PBE run on LaNi2Si2 (100) (#139), 8.2 Å thick (remark: doubtful) finished: DOS within ~0.2 eV of EF = 0.698 states/eV per atom
PBEsol run on IrCo5 (Cmmm) finished: DOS within ~0.2 eV of EF = 1.438 states/eV per atom, spin polarization ratio near the Fermi energy = -29.15 %, maximum local spin moment = 1.527 μB
r2SCAN run on CeAsS (#129) finished: DOS within ~0.2 eV of EF = 1.653 states/eV per atom, spin polarization ratio near the Fermi energy = 86.06 %, maximum local spin moment = 0.710 μB
rev-vdW-DF2+U run on SnCuO2 (P4mm) (remark: doubtful) finished: DOS within ~0.2 eV of EF = 0.419 states/eV per atom
vdW-DF-C09 run on PtPdGeSi (#26) finished: DOS within ~0.2 eV of EF = 0.240 states/eV per atom
PBEsol run on Fe2PtCo (110) (#47), 6.3 Å thick finished: DOS within ~0.2 eV of EF = 0.813 states/eV per atom, maximum local spin moment = 2.928 μB
LDA run on AuAg3 (#194) finished: DOS within ~0.2 eV of EF = 0.308 states/eV per atom
r2SCAN+rVV10 run on PtTe (R-3m), sheet, 4 layers finished: DOS within ~0.2 eV of EF = 0.451 states/eV per atom
PBEsol run on TiMoSi2 (#31) finished: DOS within ~0.2 eV of EF = 0.495 states/eV per atom
LDA run on WMoN2 (110) (#25), 9.1 Å thick finished: DOS within ~0.2 eV of EF = 0.665 states/eV per atom
PBEsol run on vanadium diselenide (#164), nanosheet, 1-layer slab finished: DOS within ~0.2 eV of EF = 0.650 states/eV per atom, spin polarization ratio near the Fermi energy = -14.31 %, maximum local spin moment = 0.392 μB
PBEsol run on CoNiSi2 (110) (#25), 4.3 Å thick finished: DOS within ~0.2 eV of EF = 0.747 states/eV per atom, maximum local spin moment = 0.000 μB
r2SCAN run on Ta (Im-3m), (110) surface, 4.6 Å film finished: DOS within ~0.2 eV of EF = 1.423 states/eV per atom
r2SCAN run on MgMnMo2N4 (11-20) (#164), 4.3 Å thick finished: DOS within ~0.2 eV of EF = 0.442 states/eV per atom, spin polarization ratio near the Fermi energy = 24.92 %, maximum local spin moment = 2.787 μB
optB88-vdW run on Ga3PAsSb (#156) finished: DOS within ~0.2 eV of EF = 0.028 states/eV per atom
PBEsol run on rutile vanadium dioxide (100), 6.8 Å thick finished: DOS within ~0.2 eV of EF = 0.428 states/eV per atom, spin polarization ratio near the Fermi energy = 76.00 %, maximum local spin moment = 1.443 μB
PBE run on AuCuFe2Bi2 (#115) finished: DOS within ~0.2 eV of EF = 0.917 states/eV per atom, spin polarization ratio near the Fermi energy = -52.55 %, maximum local spin moment = 2.517 μB
PBE run on Nb2WMo2 (Fmm2), (010) surface, 6.8 Å film finished: DOS within ~0.2 eV of EF = 1.012 states/eV per atom
WC run on D03 triiron silicide (110), 7.8 Å thick finished: DOS within ~0.2 eV of EF = 0.856 states/eV per atom, spin polarization ratio near the Fermi energy = -38.92 %, maximum local spin moment = 2.667 μB
PBE+D3 run on InCu3O2 (0001) (#166), 9.7 Å thick finished: DOS within ~0.2 eV of EF = 0.060 states/eV per atom
PBE run on mitrofanovite Pt3Te4 (R-3m) finished: DOS within ~0.2 eV of EF = 0.333 states/eV per atom
LDA run on WC-type MoN (P-6m2) finished: DOS within ~0.2 eV of EF = 0.532 states/eV per atom, average Fermi velocity = 6.367 10⁵ m/s
r2SCAN run on C40 tantalum disilicide (#181) finished: DOS within ~0.2 eV of EF = 0.339 states/eV per atom
PBE+D3(BJ) run on TiSnS2Se2 (#12), nanosheet, 2 monolayers finished: DOS within ~0.2 eV of EF = 0.237 states/eV per atom
PBEsol run on PdAu2 (I4/mmm), (001) surface, 11.8 Å film finished: DOS within ~0.2 eV of EF = 0.446 states/eV per atom
PBEsol run on ScVGe2Si2 (Amm2), (010) surface, 5.4 Å film finished: DOS within ~0.2 eV of EF = 0.791 states/eV per atom
PBE run on AgNiSn2 (10-10) (#164), 7.2 Å thick (remark: doubtful: the k-mesh, or the interpolation on it, may be too coarse) finished: DOS within ~0.2 eV of EF = 0.660 states/eV per atom
PBEsol run on CoFe (R-3m), (11-20) surface, 7.4 Å film (remark: doubtful) finished: DOS within ~0.2 eV of EF = 1.167 states/eV per atom, spin polarization ratio near the Fermi energy = -66.44 %
PBE run on Cd3S2Te (11-20) (#164), 6.0 Å thick finished: DOS within ~0.2 eV of EF = 0.463 states/eV per atom
LDA run on CoNiSi4 (101) (#123), 12.3 Å thick finished: DOS within ~0.2 eV of EF = 0.263 states/eV per atom
PBE run on Pd2GeSi (100) (#31), 7.0 Å thick finished: DOS within ~0.2 eV of EF = 0.354 states/eV per atom
PBEsol run on CoIr2 (001) (#15), 6.5 Å thick finished: DOS within ~0.2 eV of EF = 1.286 states/eV per atom, spin polarization ratio near the Fermi energy = -11.53 %